First-principles data

Q: What does r²SCAN+rVV10 give for Cs2PtCl4F (P4/mmm)?
A: The mean atomic volume is 30.4 Å^3/atom.

Task: estimate the DFT (r2SCAN) result for BeV$_2$C$_2$ (R$\bar{3}$m).
Answer: net magnetic moment μ 0.00 Bohr magnetons per atom

Task: estimate the r²SCAN+rVV10 result for hollandite TiO$_2$ (I4/m).
Answer: pressure dependence of the mean index of refraction d⟨n⟩/dP 2.88 10⁻³ per GPa, largest longitudinal-mode acousto-optic figure of merit 6.08 10⁻¹⁵ s³/kg and maximum Brillouin figure of merit n⁷p²/(ρv) 468.8 10⁻⁹ m² s/kg

Q: What does r²SCAN+rVV10 give for cubic BiK$_3$?
A: The E$_f$ is -0.51 eV per atom.
Experimentally, BiK3 (P63/mmc) has a formation enthalpy of -226.5 kJ/mol.